one Ti atom on free-standing monolayer 1H-MoS2 with one S vacancy in the upper face, where it lands from above by r2SCAN+rVV10 (remark: this method missed its lab check) → z coordinate relative to the sheet's mid-plane 1.87 Å
Cl-covered Si(001)-2×1, strained by +3.0% in its plane, reaction Sn (second layer) + Si (top layer) → Sn (top layer) + Si (second layer) (direct exchange between the top two layers; the two bonded atoms swap places directly, with no adatom or vacancy to help), 2.51 nm² cell by transition-state theory on RPBE//r2SCAN+rVV10 (remark: not checked against measurements) → log10 k (k in s⁻¹) at 400 °C -9.4, log10 k (k in s⁻¹) at 600 °C -4.2, log10 k (k in s⁻¹) at 800 °C -0.9, log10 k (k in s⁻¹) at 1000 °C 1.4
Pca2₁ HfO2 with 50% Zr on the cation sites, fully relaxed, one Hf16Zr16O64 special quasirandom structure (SQS), single-domain, x_1 along the long axis and x_3 along P, with P referenced to fluorite by r2SCAN+rVV10 (remark: not checked against measurements) → elastic constant C44 93 GPa, elastic constant C55 95 GPa, elastic constant C66 135 GPa
Si(110), with one H on each top Si atom, etch step (*Si)(*SiH)2SiH + HCl(g) → (*Si)(*SiH)2SiCl + H2(g) (HCl replacing H), 1.25 nm² cell by r2SCAN+rVV10 (remark: its k-points omit Γ, so the gap may be too wide) → slab LUMO energy vs. vacuum after reaction, with any gas-phase product removed -3.39 eV